A (11-20)-oriented film of Ni<sub>2</sub>Ga<sub>2</sub>Al (about 8 Å thick (on the ordered crystal's own axes), with In for the outermost Al) was studied in HISS, where its work function φ equals 4.68 eV.
the BaPtZn<sub>3</sub>(010) surface (Cmc2<sub>1</sub>, orthorhombic) (12.0 Å film) was studied in HSE06, where its work function φ equals 2.80 eV.
the Mg<sub>5</sub>Au<sub>3</sub>(100) surface (I4/mcm, tetragonal) (10.6 Å film) was studied in TASK, where its work function φ equals 3.66 eV.
the TiTaNiAu(110) surface (P4mm, tetragonal) (9.0 Å film) was studied in r2SCAN, where its work function φ equals 4.54 eV.
Within WC, the (010) surface of Ta2MoN3 (Pmc21) (8.9 Å film) is found to have a work function φ of 4.68 eV.
Within r²SCAN+SOC, a sheet of Cu2TiTe3 is found to have a work function φ of 4.51 eV.
Within optB88-vdW, a (001) film of MgTaGe (about 14 Å thick (on the ordered crystal's own axes), with In for the outermost Mg) is found to have a work function φ of 4.70 eV.
The (001) surface of Ti2Nb3N5 (C2/m) (4.8 Å film) was studied in HSE06, where its work function φ equals 3.40 eV.
the Au<sub>2</sub>Al(010) surface (Cmc2<sub>1</sub>, orthorhombic) (4.4 Å film) was studied in HSE06, where its work function φ equals 4.54 eV.
the Y<sub>4</sub>RuCu<sub>3</sub>(110) surface (P4/mmm, tetragonal) (7.2 Å film) was studied in PBEsol, where its work function φ equals 3.44 eV.
the Ti<sub>2</sub>TaNbN<sub>4</sub>(100) surface (I4/mmm, tetragonal) (8.6 Å film) was studied in HSEsol, where its work function φ equals 2.89 eV.
Within r2SCAN, the Y<sub>2</sub>SnC(11-20) surface (P6<sub>3</sub>/mmc, hexagonal) (9.0 Å film) is found to have a work function φ of 2.97 eV.
the MgPt<sub>2</sub>Al(100) surface (I4/mmm, tetragonal) (6.1 Å film) was studied in LDA, where its work function φ equals 4.62 eV.
the YSc<sub>8</sub>(110) surface (I4/mmm, tetragonal) (6.9 Å film) was studied in MS1, where its work function φ equals 2.82 eV.
Within HSE06, the anti-ThCr2Si2-type Gd<sub>2</sub>BiO<sub>2</sub>(100) surface (5.8 Å film) (remark: doubtful) is found to have a work function φ of 2.83 eV.
Within r²SCAN+D3(BJ), the Hf<sub>5</sub>RhSb<sub>2</sub>(100) surface (I4/mcm, tetragonal) (10.9 Å film) is found to have a work function φ of 4.18 eV.
Within v2-sregTM, the ScGeTe(100) surface (P4/nmm, tetragonal) (17.2 Å film) is found to have a work function φ of 4.56 eV.
A (110)-oriented film of Ag<sub>3</sub>Al<sub>7</sub> (about 12 Å thick ({551} on the underlying cubic axes)) was studied in r2SCAN, where its work function φ equals 4.11 eV.
the SrPd<sub>2</sub>Sb(100) surface (Pnma, orthorhombic) (7.8 Å film) was studied in HSE06, where its work function φ equals 4.17 eV.
Within r2SCAN, the (001) surface of ZrFe4Si2 (P42/mnm) (7.3 Å film) is found to have a work function φ of 4.54 eV.
A (0001)-oriented film of TaAlSi (about 11 Å thick, with Ge for the outermost Al) was studied in HSE06, where its work function φ equals 4.15 eV.
Within r²SCAN+SOC, the (110) surface of Pt2Ag3 (P42/m) (8.9 Å film) is found to have a work function φ of 4.69 eV.
Within PBEsol, the Al<sub>5</sub>P<sub>2</sub>As<sub>2</sub>Sb(11-20) surface (R3m, rhombohedral) (6.0 Å film) (remark: doubtful) is found to have a work function φ of 5.15 eV.
Within r2SCAN, the Cu<sub>2</sub>GeSSe<sub>2</sub>(010) surface (Imm2, orthorhombic) (11.5 Å film) is found to have a work function φ of 4.95 eV.